Simulation summary

| Compound | Case | Functional | Remark | Result |
|---|---|---|---|---|
| ligand redistribution Sc(C2H5)2Br(g) + Zn(C2H5)2(g) → Sc(C2H5)3(g) + Zn(C2H5)Br(g) | - | collision-limit rate theory on PW6B95-D3(BJ)//ωB97X-D3(BJ) | not checked against measurements; no saddle was found, and the real rate may be far lower | log10 rate constant (upper bound, cm3 molecule-1 s-1, 100 °C, high-P limit) -18.8; log10 rate constant (upper bound, cm3 molecule-1 s-1, 200 °C, high-P limit) -16.7; log10 rate constant (upper bound, cm3 molecule-1 s-1, 300 °C, high-P limit) -15.4; log10 rate constant (upper bound, cm3 molecule-1 s-1, 400 °C, high-P limit) -14.4 |
| gas-phase protolysis Cu(dmap)2 + HCOOH → Cu(HCOO)(dmap) + Hdmap | Hdmap: 1-dimethylamino-2-propanol, dmap: 1-dimethylamino-2-propoxide | collision-limit rate theory on PW6B95-D3(BJ)//ωB97X-D3(BJ) | the same calculation in ωB97M-V missed its lab check on rates; no saddle was found, and the real rate may be far lower | log10 rate constant (upper bound, cm3 molecule-1 s-1, 100 °C, high-P limit) -9.5; log10 rate constant (upper bound, cm3 molecule-1 s-1, 200 °C, high-P limit) -9.4; log10 rate constant (upper bound, cm3 molecule-1 s-1, 300 °C, high-P limit) -9.4; log10 rate constant (upper bound, cm3 molecule-1 s-1, 400 °C, high-P limit) -9.3 |
| ligand redistribution MoH3Cl(g) + AlH3(g) → MoH4(g) + AlH2Cl(g) | - | collision-limit rate theory on PBE0-D3(BJ)//ωB97X-D3(BJ) | not checked against measurements; no saddle was found, and the real rate may be far lower; the pair may be trapped as a complex | log10 rate constant (upper bound, cm3 molecule-1 s-1, 100 °C, high-P limit) -9.5; log10 rate constant (upper bound, cm3 molecule-1 s-1, 200 °C, high-P limit) -9.5; log10 rate constant (upper bound, cm3 molecule-1 s-1, 300 °C, high-P limit) -9.5; log10 rate constant (upper bound, cm3 molecule-1 s-1, 400 °C, high-P limit) -9.5 |
| ligand redistribution TaHI4(g) + BH3(g) → TaH2I3(g) + BH2I(g) | - | collision-limit rate theory on CCSD(T)//ωB97X-D3(BJ) | not checked against measurements; no saddle was found, and the real rate may be far lower; the pair may be trapped as a complex | log10 rate constant (upper bound, cm3 molecule-1 s-1, 100 °C, high-P limit) -17.2; log10 rate constant (upper bound, cm3 molecule-1 s-1, 200 °C, high-P limit) -15.2; log10 rate constant (upper bound, cm3 molecule-1 s-1, 300 °C, high-P limit) -13.9; log10 rate constant (upper bound, cm3 molecule-1 s-1, 400 °C, high-P limit) -12.9 |
| gas-phase proton-transfer reaction HfF4 + H2O2 → Hf(OOH)F3 + HF | - | collision-limit rate theory on PBE0-D3(BJ)//ωB97X-D3(BJ) | the same calculation in ωB97M-V missed its lab check on rates; no saddle was found, and the real rate may be far lower | log10 rate constant (upper bound, cm3 molecule-1 s-1, 100 °C, high-P limit) -13.8; log10 rate constant (upper bound, cm3 molecule-1 s-1, 200 °C, high-P limit) -12.8; log10 rate constant (upper bound, cm3 molecule-1 s-1, 300 °C, high-P limit) -12.2; log10 rate constant (upper bound, cm3 molecule-1 s-1, 400 °C, high-P limit) -11.7 |
| gas-phase abstraction Al(CH3CH(CH3)O)(CH3)2 + NH2 → Al(CH3C(CH3)O)(CH3)2 + NH3 | - | collision theory for hard spheres 5 Å across | not checked against measurements; no saddle was found, and the real rate may be far lower | log10 rate constant (upper bound, cm3 molecule-1 s-1, 100 °C, high-P limit) -9.2; log10 rate constant (upper bound, cm3 molecule-1 s-1, 200 °C, high-P limit) -9.2; log10 rate constant (upper bound, cm3 molecule-1 s-1, 300 °C, high-P limit) -9.1; log10 rate constant (upper bound, cm3 molecule-1 s-1, 400 °C, high-P limit) -9.1 |
| protolytic cleavage of a ligand from IrCl3 by CH3CH(CH3)OH yielding Ir(CH3CH(CH3)O)Cl2 and HCl in the gas phase | - | collision-limit rate theory on PBE0-D3(BJ)//ωB97X-D3(BJ) | the same calculation in ωB97M-V missed its lab check on rates; no saddle was found, and the real rate may be far lower; needs a change of spin, so may be far slower; the pair may be trapped as a complex; strong spin-orbit coupling is left out | singlet-channel upper bound on log₁₀[k∞(100 °C)/(cm³ molecule⁻¹ s⁻¹)] -14.6; singlet-channel upper bound on log₁₀[k∞(200 °C)/(cm³ molecule⁻¹ s⁻¹)] -14.1; singlet-channel upper bound on log₁₀[k∞(300 °C)/(cm³ molecule⁻¹ s⁻¹)] -13.7; singlet-channel upper bound on log₁₀[k∞(400 °C)/(cm³ molecule⁻¹ s⁻¹)] -13.5 |
| ligand redistribution YCl3(g) + AlI3(g) → YCl2I(g) + AlClI2(g) | - | collision-limit rate theory on ωB97M-V//ωB97X-D3(BJ) | not checked against measurements; no saddle was found, and the real rate may be far lower; the pair may be trapped as a complex | log10 rate constant (upper bound, cm3 molecule-1 s-1, 100 °C, high-P limit) -9.7; log10 rate constant (upper bound, cm3 molecule-1 s-1, 200 °C, high-P limit) -9.7; log10 rate constant (upper bound, cm3 molecule-1 s-1, 300 °C, high-P limit) -9.6; log10 rate constant (upper bound, cm3 molecule-1 s-1, 400 °C, high-P limit) -9.6 |
| gas-phase proton-transfer reaction AlH2Cl + H2 → AlH3 + HCl | - | collision-limit rate theory on PW6B95-D3(BJ)//ωB97X-D3(BJ) | the same calculation in ωB97M-V missed its lab check on rates; no saddle was found, and the real rate may be far lower | log10 rate constant (upper bound, cm3 molecule-1 s-1, 100 °C, high-P limit) -30.2; log10 rate constant (upper bound, cm3 molecule-1 s-1, 200 °C, high-P limit) -25.6; log10 rate constant (upper bound, cm3 molecule-1 s-1, 300 °C, high-P limit) -22.7; log10 rate constant (upper bound, cm3 molecule-1 s-1, 400 °C, high-P limit) -20.6 |
| the gas-phase abstraction SiH3N(CH3)2 + F → SiH3N(CH2)(CH3) + HF | - | collision theory for hard spheres 5 Å across | not checked against measurements; no saddle was found, and the real rate may be far lower | log10 rate constant (upper bound, cm3 molecule-1 s-1, 100 °C, high-P limit) -9.2; log10 rate constant (upper bound, cm3 molecule-1 s-1, 200 °C, high-P limit) -9.2; log10 rate constant (upper bound, cm3 molecule-1 s-1, 300 °C, high-P limit) -9.2; log10 rate constant (upper bound, cm3 molecule-1 s-1, 400 °C, high-P limit) -9.1 |
| ligand redistribution TaH2(CH3)Cl2(g) + AlH3(g) → TaH3Cl2(g) + AlH2(CH3)(g) | - | collision-limit rate theory on PW6B95-D3(BJ)//ωB97X-D3(BJ) | not checked against measurements; no saddle was found, and the real rate may be far lower; the pair may be trapped as a complex | log10 rate constant (upper bound, cm3 molecule-1 s-1, 100 °C, high-P limit) -9.4; log10 rate constant (upper bound, cm3 molecule-1 s-1, 200 °C, high-P limit) -9.3; log10 rate constant (upper bound, cm3 molecule-1 s-1, 300 °C, high-P limit) -9.3; log10 rate constant (upper bound, cm3 molecule-1 s-1, 400 °C, high-P limit) -9.3 |
| the gas-phase protolysis Al(NH2)2Cl + NH3 → Al(NH2)3 + HCl | - | collision-limit rate theory on PW6B95-D3(BJ)//ωB97X-D3(BJ) | the same calculation in ωB97M-V missed its lab check on rates; no saddle was found, and the real rate may be far lower | log10 rate constant (upper bound, cm3 molecule-1 s-1, 100 °C, high-P limit) -21.0; log10 rate constant (upper bound, cm3 molecule-1 s-1, 200 °C, high-P limit) -18.5; log10 rate constant (upper bound, cm3 molecule-1 s-1, 300 °C, high-P limit) -16.9; log10 rate constant (upper bound, cm3 molecule-1 s-1, 400 °C, high-P limit) -15.7 |
| protolytic cleavage of a ligand from ZrF4 by (CH3)3CNH2 yielding Zr((CH3)3CNH)F3 and HF in the gas phase | - | collision-limit rate theory on PBE0-D3(BJ)//ωB97X-D3(BJ) | the same calculation in ωB97M-V missed its lab check on rates; no saddle was found, and the real rate may be far lower | log10 rate constant (upper bound, cm3 molecule-1 s-1, 100 °C, high-P limit) -23.2; log10 rate constant (upper bound, cm3 molecule-1 s-1, 200 °C, high-P limit) -20.4; log10 rate constant (upper bound, cm3 molecule-1 s-1, 300 °C, high-P limit) -18.7; log10 rate constant (upper bound, cm3 molecule-1 s-1, 400 °C, high-P limit) -17.4 |
| ligand redistribution ScCl3(g) + Ga(CH3)3(g) → Sc(CH3)Cl2(g) + Ga(CH3)2Cl(g) | - | collision-limit rate theory on r2SCAN-D4//ωB97X-D3(BJ) | not checked against measurements; no saddle was found, and the real rate may be far lower | log10 rate constant (upper bound, cm3 molecule-1 s-1, 100 °C, high-P limit) -17.8; log10 rate constant (upper bound, cm3 molecule-1 s-1, 200 °C, high-P limit) -15.7; log10 rate constant (upper bound, cm3 molecule-1 s-1, 300 °C, high-P limit) -14.4; log10 rate constant (upper bound, cm3 molecule-1 s-1, 400 °C, high-P limit) -13.4 |
| the gas-phase protolysis TiH(CH3)Cl2 + H2 → TiH2(CH3)Cl + HCl | - | collision-limit rate theory on CCSD(T)//ωB97X-D3(BJ) | the same calculation in ωB97M-V missed its lab check on rates; no saddle was found, and the real rate may be far lower | log10 rate constant (upper bound, cm3 molecule-1 s-1, 100 °C, high-P limit) -36.0; log10 rate constant (upper bound, cm3 molecule-1 s-1, 200 °C, high-P limit) -30.0; log10 rate constant (upper bound, cm3 molecule-1 s-1, 300 °C, high-P limit) -26.1; log10 rate constant (upper bound, cm3 molecule-1 s-1, 400 °C, high-P limit) -23.4 |
| the gas-phase protolysis Zr(NH2)2F2 + NH3 → Zr(NH2)3F + HF | - | collision-limit rate theory on CCSD(T)//ωB97X-D3(BJ) | the same calculation in ωB97M-V missed its lab check on rates; no saddle was found, and the real rate may be far lower | log10 rate constant (upper bound, cm3 molecule-1 s-1, 100 °C, high-P limit) -25.2; log10 rate constant (upper bound, cm3 molecule-1 s-1, 200 °C, high-P limit) -21.8; log10 rate constant (upper bound, cm3 molecule-1 s-1, 300 °C, high-P limit) -19.6; log10 rate constant (upper bound, cm3 molecule-1 s-1, 400 °C, high-P limit) -18.0 |